DFT results

- Ga2TeS (P4/mmm): PBEsol volume 21.2 Å³ per atom
- LaNO2Ti (I2_12_12_1), +2% (001) biaxial strain: r²SCAN longest distance from N to its first shell of neighbours 1.959 Å, strain normal to the (001) plane -1.288 %
- BiGeSbTe4 (P2_1/m): r2SCAN+rVV10 volume 32.0 Å³ per atom
- ordered Mg0.5Hg0.5Te (Pmn2_1), ε_[010] = +1.5%, uniaxial: vdW-DF2 computed smallest direct gap 0.425 eV
- Rb2KI3Br6 (C2/m): PET-OMAD-S (machine-learned potential) (remark: without LO-TO splitting) top optical phonon 182 cm⁻¹
- Ge4Ti3Zr2 (P2_1/c), at 4 gigapascals: PBEsol volume 16.2 Å³ per atom
- BaFe2O5Y (P4/mmm): PBEsol energy of formation -2.31 eV per atom
- GeO4W (P4/mmm), at 12 gigapascals: r²SCAN volume 9.2 Å³ per atom
- MoFe2Ni5 (I4/mmm): r²SCAN (remark: doubtful) elastic constant C13 170.4 GPa, elastic constant C33 307.9 GPa, elastic constant C44 123.3 GPa, largest spin moment on one atom 2.828 μB, Poisson's ratio (Hill average) 0.318, longitudinal speed of sound in a polycrystal 5.999 km/s
- S4SeSr6Te (C2/m): Hartree-Fock computed band gap 8.73 eV
- Hf3PtSe8 (P-3m1): PET-MAD-S 1.6 (machine-learned potential) (remark: doubtful: it includes the strain energy of another functional's geometry) energy of formation -1.27 eV per atom
- Cr2MgPd9 (I4/mmm): r²SCAN (remark: not the ground state) energy of formation -0.25 eV per atom
- NaSb3O4Br2 (Amm2): MACE-MPA-0 (machine-learned potential) bulk modulus 39 GPa
- S4Sc2Sr (I422): r²SCAN hole mass (harmonic mean over directions) 1.172 m_e
- Se4SnTa2 (Imm2), +2.4% (100) biaxial strain: SevenNet-0 (machine-learned potential) volume 25.2 Å³ per atom
- Ag2Al6MoNi (Amm2): PBEsol+DMFT largest lasting moment of a d shell in the paramagnet 0.099 μB, largest instantaneous moment of a d shell 1.646 μB, mass enhancement of the quasiparticles 1.073